First-principles data

| formula | symmetry | system | functional | cell volume per atom [Å3/atom] |
|---|---|---|---|---|
| ordered AlAs₀.₅P₀.₅ | P4̄m2 | -1.5% uniaxial strain along [110] | GFN1-xTB (tight binding) | 21.4 |